DFT results

formula  space group  system  functional  result
alpha-SnSe  Pnma  +0.75% uniaxial strain along [001]  r2SCAN+rVV10  longest distance from Se to its first shell of neighbours 2.772 Å; mean transverse strain -0.246 %
BCuSSe  Cc  under 16 GPa  HSE06 hybrid DFT  longest distance from Se to its first shell of neighbours 2.008 Å; change in volume -11.05 %
ordered NbSe$_{0.5}$S$_{0.5}$  Cm  -2% (001) biaxial strain  r2SCAN meta-GGA  longest distance from Se to its first shell of neighbours 2.687 Å; strain normal to the (001) plane 1.717 %
LaSc3As4Se4  Pm  +1.5% biaxial strain in the (010) plane  HSE06 hybrid DFT  longest distance from Se to its first shell of neighbours 3.411 Å; strain normal to the (010) plane -0.968 %
C$_4$H$_8$N$_2$O$_2$Se  P$\bar{1}$  uniaxial [010] strain of +3%  HSE06+D3  longest distance from Se to its first shell of neighbours 1.931 Å; mean transverse strain -0.751 %
Mo$_3$SSe$_7$Ti  Cm  under 2 GPa  r2SCAN+D3(BJ)  longest distance from Se to its first shell of neighbours 2.602 Å; change in volume -3.901 %
Ag$_2$CaPbSSe$_3$  P1  -  DFT (PBEsol)  longest distance from Se to its first shell of neighbours 3.139 Å
C$_6$H$_2$B$_2$Cl$_2$Se$_4$  P$\bar{1}$  -2% (001) biaxial strain  r2SCAN+D3(BJ)  longest distance from Se to its first shell of neighbours 1.927 Å
ordered Hf$_{0.25}$Ti$_{0.75}$Se$_2$  C2/m  under 0.5 GPa  r2SCAN meta-GGA  longest distance from Se to its first shell of neighbours 2.682 Å; change in volume -0.818 %
ordered Sn$_{0.2}$Ge$_{0.8}$Se  Immm  uniaxial [001] strain of +1%  r2SCAN meta-GGA  longest distance from Se to its first shell of neighbours 2.973 Å
SnGe2SSe5  Cm  +2.4% biaxial strain in the (001) plane  HSE06+D3  longest distance from Se to its first shell of neighbours 2.714 Å; strain normal to the (001) plane -1.890 %
AuKPSe$_3$  C2/m  uniaxial [100] strain of +2.4%  HSE06 hybrid DFT  longest distance from Se to its first shell of neighbours 2.417 Å; mean transverse strain -0.415 %
HgMg$_2$Se$_4$Zn  Cm  uniaxial [100] strain of +1%  HSE06 hybrid DFT  longest distance from Se to its first shell of neighbours 2.677 Å; mean transverse strain -0.300 %
O$_2$Sb$_2$Se  Immm  under 1 GPa  r2SCAN meta-GGA  longest distance from Se to its first shell of neighbours 2.859 Å; change in volume -1.159 %
Na2ScBiSe2S2  P2/m  +0.5% biaxial strain in the (001) plane  HSE06 hybrid DFT  longest distance from Se to its first shell of neighbours 2.981 Å; strain normal to the (001) plane -0.357 %
TaSe5  Cmcm  at 4.5 GPa  r2SCAN+D3(BJ)  longest distance from Se to its first shell of neighbours 2.718 Å; change in volume -13.48 %
Al$_2$S$_2$Se$_3$  Cm  uniaxial [010] strain of -2%  HSE06 hybrid DFT  longest distance from Se to its first shell of neighbours 2.855 Å; mean transverse strain 0.868 %
CSe  Pnma  -  HSE06+D3  longest distance from Se to its first shell of neighbours 1.659 Å
AlGaSe$_3$  Cmc2$_1$  uniaxial [001] strain of -1%  r2SCAN+D3(BJ)  longest distance from Se to its first shell of neighbours 2.679 Å; mean transverse strain 0.138 %